{"formula": "Ca2AgZn3As4", "sg": "P-3m1", "case": "compare: mixture", "xc": "BEEF-vdW", "BEEF-vdW formation energy [eV atom⁻¹]": -0.560, "BEEF-vdW ensemble spread in E_form [eV atom⁻¹]": 0.109, "ensemble uncertainty of the reaction energy for formation from the competing phases [meV atom⁻¹]": 8, "ensemble probability of stability against decomposition into its competing phases [%]": 0.00}
{"formula": "Ba2Sr2ZrW3O6N6", "sg": "Amm2", "xc": "r2SCAN+rVV10", "formation energy from the elements [eV atom⁻¹]": -2.1}
{"formula": "MgCu4In", "sg": "F-43m", "case": "(100)-oriented surface", "xc": "r²SCAN", "remark": "on (100), nearest to Cu", "r2SCAN H2(g) dissociative chemisorption barrier [eV]": 0.15, "r2SCAN saddle-point energy for H2 dissociation [eV]": 0.15, "dissociative chemisorption energy of H2 with fragments on neighbouring sites at the r²SCAN level [eV]": -0.78}
{"formula": "NaLa3Ga4", "sg": "Pmmn", "case": "(001)-oriented surface, same facet, different termination", "xc": "r2SCAN+rVV10", "γ_surf [J/m²]": 0.4}
{"formula": "Tl2CuVSe4", "sg": "P2/c", "xc": "r2SCAN+rVV10", "formation energy from the elements [eV atom⁻¹]": -0.6}
{"formula": "Ga3AlO6", "sg": "P-1", "xc": "HSE", "volume per atom [Å^3/atom]": 10}
{"formula": "(CO2)5(BCl3)", "sg": "P1", "xc": "r2SCAN+rVV10", "formation energy from the elements [eV atom⁻¹]": -1.3}
{"formula": "Li3Ba5Ag2Te5F5", "sg": "P-4m2", "xc": "HSE", "formation energy from the elements [eV atom⁻¹]": -2.4}